{"compound": "O dangling bond (one Al back-bond) near the a-Al₂O₃/1L-WSe₂ interface", "system": "1.0 Å deep in a-Al₂O₃, measured from interface 2", "method": "r2SCAN+rVV10", "remark": "one site in one model; shallow levels aren't counted; a nearby site is lower; a lower state of another sort isn't counted; the defect moves or rebonds away from this site", "q (stable for all E_F in the 1L-WSe₂ gap) [e]": -1}
{"compound": "cuprite (dicopper oxide)", "system": "substitutional Ba impurity at the Cu site, chemical potentials referenced to the elemental phases", "method": "r2SCAN with HSE06 band edges", "remark": "not converged with the cell's size; not checked against measurements", "formation energy ΔE_f with the Fermi level at the center of the bandgap [eV]": -2.62, "energetically most favorable charge state, Fermi level halfway between VBM and CBM [e]": 1}
{"compound": "the Σ5 (001) twist grain boundary in diamond-cubic Ge", "method": "r2SCAN meta-GGA", "remark": "from thin grains and few k-points, so it can be tenths of an eV off", "highest occupied state energy referenced to the bulk valence-band maximum [eV]": -0.27, "lowest empty level referenced to the bulk CBM [eV]": -0.15}
{"compound": "Ni substituting for Co at the Σ11 (113)[11̄0] symmetric tilt grain boundary in fluorite CoSi₂", "system": "solute coverage of 2.13 nm⁻²", "method": "r2SCAN meta-GGA", "remark": "the solute's site lies off the boundary plane", "minimum Ni-Si distance [Å]": 2.32, "minimum Ni-Co distance [Å]": 2.53, "normal expansion relative to the clean grain boundary [Å]": 0.01}